Within RPA@PBEsol//r2SCAN+rVV10, Si(100)-(2×1) with one H on each dimer atom and adsorbed SiH4 (intact molecule, surface coverage 0.85 nm^-2) (remark: not checked against measurements) is found to have an adsorption energy, defined as E(adsorbate/surface) − E(surface) − E(free adsorbate) of -0.15 eV.

atomic F adsorbed on α-cristobalite SiO2(101) with 4.9 Si-CH3 per nm² (coverage of 0.61 × 10¹⁴ cm⁻²) was studied in RPBE-D3//r2SCAN+rVV10 (remark: not checked against measurements; at best metastable, as a reacted form is lower in r2SCAN+rVV10; a bond of the surface opens), where its adsorption energy, defined as E(adsorbate/surface) − E(surface) − E(free adsorbate) equals -0.78 eV and its adsorption energy using one-half the total energy of free F2 as the zero equals 0.20 eV.

Within RPA@PBEsol//r2SCAN+rVV10, Mo(110) with adsorbed NH3 and no other surface species or termination layer (intact molecule, surface coverage 0.89 nm^-2) (remark: not checked against measurements) is found to have an adsorption energy, defined as E(adsorbate/surface) − E(surface) − E(free adsorbate) of -1.04 eV.

Co(CO)3(NO) on Ru(0001) with every fcc hollow filled by H (intact molecule, surface coverage 0.99 nm^-2) was studied in r2SCAN+rVV10 (remark: not checked against measurements; at best metastable, as a reacted form is lower in r2SCAN+rVV10), where its adsorption energy, defined as E(adsorbate/surface) − E(surface) − E(free adsorbate) equals -0.49 eV.